Calculated properties

r2SCAN+rVV10 gives the random-alloy phase of Sn0.879Si0.121Se2 (space group P-3m1, #164) a ΔE_mix of 12.0 meV/atom, a regular-solution coefficient of the mixing energy of 0.339 eV per shared site, a density of 5.70 g/cm³ and a departure of the cell volume from Vegard's law (positive if larger) of 0.2 %.

r2SCAN+rVV10 gives a (001)-oriented In2HgTe2 surface (space group P21/m, #11) (terminated by Hg over InTe) a surface formation energy of 0.38 J/m².

r2SCAN with HSE06 band edges gives the point defect Ga_Cu in AlGaCu2O4 (space group P-3m1, #164) (remark: further charges may be stable) an unpaired-spin count for q = +2 of 0.00, an unpaired-spin count for q = +1 of 1 and an unpaired-spin count for q = 0 of 0.00.

r²SCAN gives a (100)-oriented Nb3As surface (space group P42/n, #86) (terminated by Nb over As) a surface formation energy of 2.23 J/m².

r2SCAN with HSE06 band edges gives Al on Ge's site in Ca2GeSiN4 (space group I-4) a luminescence band width at 300 K for capture of an electron by the defect with charge 0 of 0.57 eV.

r²SCAN predicts that the (100) surface of GdNi4P2 (space group P42/mnm) (ending in half a plane of Gd over Ni) has a surface formation energy of 1.86 J/m².

r²SCAN predicts that a (001)-oriented Au4La2GeSi3 surface (space group P-4m2, #115) (terminated by half a layer of Au over La and, on the other side, terminated by half a layer of Au over GeSi) has a γ_avg of 1.24 J/m² and an average of the principal surface stresses (mean of both faces, tension positive) of 2.4 N/m.

HSE06 gives P_Si–P_Si in zinc-blende SiGe (ordered alloy) (remark: P_Si–P_Si(+2) can rearrange into a lower defect; P_Si–P_Si can rearrange into a lower defect) a (+2/+1) CTL above the VBM of 0.92 eV and a (+2/+1) CTL below the CBM of 0.17 eV.